crystal, symmetry, case, functional, remark, result, experiment
hexagonal La2O3, -, "La_i^0 defect, periodic cell with 30 atoms", HSE06, -, calculated widest gap near the Fermi level 4.142 eV; calculated gap between filled and empty levels 0.000 eV, undoped La2O3 (P-3m1): band gap = 5.4 eV
vacancy-ordered double perovskite Rb2PtBr6, Fm-3m, "neutral Br vacancy, 36-atom cell", PBE, -, calculated widest gap near the Fermi level 0.446 eV; calculated gap between filled and empty levels 0.446 eV, -
orthorhombic TiZrPb2O6, Imm2, -, PBEsol, -, energy of mixing from PbZrO3 and PbTiO3 in the Amm2 structure 5.294 meV/atom, -
orthorhombic ZrHfO4 (010) surface, Pmmn, slab thickness = 5.4 Å, PBE, -, electron affinity 2.13 eV, -
PdSeS, P21/c, -, TPSS, -, density of states within about 0.4 eV of the Fermi level 0.235 states/eV per atom, -
rhombohedral Ge5Si9, R3m, "Bi_Ge defect (site 3 of 5), doped with 6.67% bismuth", PBEsol, -, calculated widest gap near the Fermi level 0.340 eV; calculated gap between filled and empty levels 0.000 eV, -
tetragonal CaN2 (100) surface, I4/mmm, slab thickness = 3.6 Å, PBE, -, surface energy 0.50 J/m2, -
orthorhombic PbBr2, Cmce, -, rev-vdW-DF2, doubtful: a label or description may not fit the structure that was computed, lattice constant a 4.463 Å; lattice constant b 7.526 Å; lattice constant c 12.93 Å; density 5.614 g/cm³; mean distance to the nearest neighbour 3.050 Å; mean spacing of the layers 6.463 Å, PbBr2 (Pnma): density = 6.66 g/cm³ (given as specific gravity)
monoclinic Zn3Mg3Hg4S4Te6, Pm, -, WC, doubtful: it includes the strain energy of another functional's geometry, energy of mixing from Hg2Zn3S2Te3 and Hg2Mg3S2Te3 in the Cm structure 9.143 meV/atom, -
cubic TaCu3Se4, P-43m, "Te_Se defect, sublattice concentration 1/16", PBEsol, -, substitution energy 0.54 eV, -
MgZnO2, R3m, "(11-20) surface, 6.5 Å film", PBEsol, -, ionization potential 5.62 eV, -
wurtzite ZnSe (10-10) surface, P63mc, slab thickness = 14.0 Å, PBE, -, surface energy 0.28 J/m2, "ZnSe (F-43m): surface energy = 0.6 J/m² ((110) face, fracture energy, fracture experiments)"
orthorhombic Nb2AsP (010) surface, Imm2, slab thickness = 5.1 Å, PBEsol, -, mean distance to the nearest neighbour 2.498 Å; distance between the film's outermost nuclei 3.405 Å; shortest distance between two atoms 2.444 Å, -
monoclinic SrSO3, P21/m, "Li_i^0 defect, 30-atom supercell, referenced to the pure elements", PBE+D3(BJ), doubtful: it includes the strain energy of another functional's geometry, formation energy 1.49 eV, -
tetragonal ZrHfBa2O6, P4/mmm, "N_O defect (next to 2 Zr), sublattice concentration 1/18", PBEsol, -, lattice constant a 4.180 Å; lattice constant c 8.370 Å; mean distance from the doped site to its 2 nearest neighbours 2.142 Å; change in volume per atom 0.638 %, -
orthorhombic Nb2S5, Pmmn, -, PET-OMAD-S (machine-learned potential), -, formation energy -0.66 eV/atom, -
monoclinic Bi4S3Te3, C2/m, "free-standing 2D crystal, 2 layers thick", r2SCAN+D4, -, electron affinity 4.95 eV, -
cubic AlP (110) surface, -, slab thickness = 7.8 Å, RPBE+D3, -, surface energy 1.06 J/m2, -
MnP-type CrP (100) surface, -, slab thickness = 7.9 Å, optB88-vdW, doubtful, density of states within about 0.2 eV of the Fermi level 0.966 states/eV per atom, -
SnSiTe, -, "Ge substituting for Si in a sheet, 12.5% Ge", r2SCAN, doubtful, work function 4.82 eV, -
orthorhombic Al2Sc3N5, Immm, -, PET-OMat-S (machine-learned potential), -, volume 10.4 Å³/atom, -
GaAl2Sb3, P3m1, "(11-20) surface, 8.8 Å film", PBE, -, mean distance to the nearest neighbour 2.683 Å; distance between the film's outermost nuclei 7.210 Å; shortest distance between two atoms 2.668 Å, -
tetragonal Nb4KO5F, P4/mmm, "N_O defect (4-fold site), sublattice concentration 1/15", MACE-MPA-0 (machine-learned potential), -, substitution energy 2.72 eV, -
BiSbSeSTe, -, free-standing 2D crystal, SevenNet-l3i5+D3(BJ) (machine-learned potential), doubtful: the cell and its end members may not have kept one structure, energy of mixing from BiSbSe2Te and BiSbS2Te as such sheets 0.101 meV/atom, -